LDA run on TaMoN2 in Pmm2, orthorhombic, Pmm2 atomic arrangement with 33% mixed pairs (remark: doubtful: it includes the strain energy of another functional's geometry) finished: energy relative to the Pmm2 order with 17% unlike pairs = 0.739 meV/atom